First-principles data

the reaction Ni(CH3C(O)CHC(CH2)O)(acac)* → Ni(acac)* + CH3C(O)CHC(CH2)O* on Al-terminated Ni2Al3(10-11) (acac: acetylacetonate) was studied in rev-vdW-DF2 (remark: the barrier may be far too high, as the path may not begin at the reactant's lowest pose), where its r(Ni···O) of the scissile bond in the transition structure equals 3.07 angstrom, its transition-state imaginary-mode wavenumber with immobile slab atoms, sign dropped equals 73 cm-1, its transition-state net Bader charge of the adsorbate equals -3.76 e and its zero-point energy contribution to the forward activation barrier equals 0.02 eV.
Within rev-vdW-DF2, the reaction Ni(dmap)2* → Ni(dmap)* + dmap* on Al/Ni-terminated NiAl(110) precovered with 1.8 dmap per nm² (1.64 nm² cell, dmap: 1-dimethylamino-2-propoxide) (remark: the layer rearranges into a higher form than its reference, and a lower one may exist; the search may have missed a lower arrangement of the layer; DFT didn't follow the whole path) is found to have a r(Ni···O) of the scissile bond in the transition structure of 1.93 angstrom, a transition-state imaginary-mode wavenumber with immobile slab atoms, sign dropped of 64 cm-1, a transition-state net Bader charge of the adsorbate of -0.53 e and a zero-point energy contribution to the forward activation barrier of -0.05 eV.